{"compound": "cubic barium telluride (100)/trigonal germanium dioxide (10-11) heterojunction", "method": "r²SCAN+rVV10 with HSE06 band edges", "valence-band offset (BaTe minus GeO2) [eV]": 3.53, "conduction-band offset (BaTe minus GeO2) [eV]": 0.14}
{"compound": "film of tetragonal AlInAs2(100) [zincblende (110)] on rhombohedral praseodymium aluminate (11-20)", "method": "r²SCAN+rVV10", "work of separation [J m-2]": 1.41, "d_min (film–substrate) [Å]": 1.79, "interface dipole barrier [eV]": 1.23}
{"compound": "Ge→B substitution at the PdGe(001)/Ge(111) junction interface", "system": "1.2·10¹⁴ at./cm²", "method": "HSE", "remark": "an idealized interface; the same calculation in r2SCAN failed its lab check", "E(Ge site, interior of Ge) − E(main interface site) [eV]": 0.54, "dopant energy on the Ge lattice site in the third Ge atomic layer from the interface, relative to the primary interface site [eV]": 0.16, "substitutional impurity energy in the second atomic plane of germanium, referenced to the principal interface site [eV]": 0.03, "E(Ge site, 1st atomic layer of Ge) − E(main interface site) [eV]": 0.00, "energy at the Ge site in bulk PdGe relative to the main interface site [eV]": 1.21}
{"compound": "ZnxMg1−xSe (x = 0.8125)/ZnxMg1−xS (x = 0.875) interface on a (001) Zn0.6875Cd0.3125S substrate", "method": "HSE06 + spin-orbit coupling", "conduction-band offset (Zn0.875Mg0.125S minus Zn0.8125Mg0.1875Se) [eV]": 0.155, "valence-band offset (Zn0.8125Mg0.1875Se minus Zn0.875Mg0.125S) [eV]": 0.658, "calculated band gap E_g of Zn0.8125Mg0.1875Se [eV]": 2.488, "calculated band gap E_g of Zn0.875Mg0.125S [eV]": 3.301}
{"compound": "Pa-3 RuSe2(100) on Fdd2 Sr3P4(100)", "method": "r²SCAN+rVV10 with HSE06 band edges", "valence-band offset (RuSe2 minus Sr3P4) [eV]": -0.08, "conduction-band offset (RuSe2 minus Sr3P4) [eV]": -0.36}
{"compound": "trirutile magnesium antimonate (100)/tetragonal thorium oxysulfide (001) heterojunction", "method": "r²SCAN+rVV10 with HSE06 band edges", "valence-band offset (MgSb2O6 minus ThOS) [eV]": -1.93, "conduction-band offset (MgSb2O6 minus ThOS) [eV]": -0.50}
{"compound": "interface between cobalt monosilicide and aluminum nitride (000-1)", "method": "r²SCAN with HSE06 band edges", "remark": "this method failed its lab check", "Schottky barrier height for electrons [eV]": 0.97, "Schottky barrier height for holes [eV]": 4.64}
{"compound": "film of hexagonal magnesium diboride (10-11) on zinc-blende zinc telluride (110)", "method": "r²SCAN+rVV10", "d_min (film–substrate) [Å]": 2.05, "interface dipole barrier [eV]": -0.89}
{"compound": "film of bcc tungsten(100) on trigonal tellurium(10-10)", "method": "r²SCAN+rVV10", "remark": "this method failed a lab check: work of separation", "work of separation [J m-2]": 3.37}
{"compound": "film of trigonal lanthanum oxide (0001) on cubic silicon(111)", "method": "r²SCAN+rVV10", "d_min (film–substrate) [Å]": 1.69}
{"compound": "film of rhombohedral lithium cobalt oxide (10-14) on zinc-blende aluminum antimonide (110)", "method": "r²SCAN+rVV10", "work of separation [J m-2]": 0.74, "d_min (film–substrate) [Å]": 1.80, "interface dipole barrier [eV]": -0.51}
{"compound": "film of orthorhombic zirconium monosilicide (010) on orthorhombic BaB2Se6(001)", "method": "r²SCAN+rVV10", "remark": "this method failed a lab check: work of separation", "work of separation [J m-2]": 0.88}
{"compound": "GdSi2 on Si(110), with segregated Sn", "method": "r²SCAN", "interface energy E_int [J m-2]": 0.73}
{"compound": "interface between ScPd2Ga and silicon(111)", "method": "r²SCAN", "interface energy E_int [J m-2]": 0.06}
{"compound": "Ni3Au on amorphous SiO2", "method": "r²SCAN with HSE06 band edges", "remark": "a learned potential made the glass; doubtful", "Schottky barrier height for holes [eV]": 4.706}
{"compound": "interface between Pd3Sn and aluminum nitride (000-1)", "method": "r²SCAN", "interface energy E_int [J m-2]": 2.12}